Calculated properties

Al3Y [P63/mmc], 0.2 at% Al above stoichiometry / r²SCAN + transition-state theory with r²SCAN vibrations (remark: this method missed its lab check on diffusion in compounds; a lower path may exist) / Ea(Y, ⊥ c, 300 °C) for net transport, non-tracer: 3.66 eV / common logarithm of the basal-plane net-transport diffusivity (not the tracer value) of yttrium in cm²/s at 100 °C: -51.9 / common logarithm of the basal-plane net-transport diffusivity (not the tracer value) of yttrium in cm²/s at 300 °C: -34.6 / common logarithm of the basal-plane net-transport diffusivity (not the tracer value) of yttrium in cm²/s at 400 °C: -29.9 / D0,⟂c(Y), net-transport diffusion coefficient, not tracer: 0.003 cm²/s / basal-plane activation volume ΔV* of the net-transport diffusion coefficient of Y (not the tracer coefficient): 1.23 atomic volumes
YSi [Cmcm], 0.2 at.% excess Si / PBEsol + transition-state theory with r²SCAN vibrations (remark: the same calculation in r2SCAN missed its lab check on diffusion in compounds; a lower path may exist) / -d ln D/d(1/kBT) at 300 °C, D being the net-transport (not tracer) diffusivity of Y along a: 2.33 eV / log₁₀ of the a-axis Y diffusivity for net mass transport (not the tracer diffusivity) in cm²/s at 100 °C: -37.2 / log₁₀ of the a-axis Y diffusivity for net mass transport (not the tracer diffusivity) in cm²/s at 300 °C: -26.3 / log₁₀ of the a-axis Y diffusivity for net mass transport (not the tracer diffusivity) in cm²/s at 400 °C: -23.2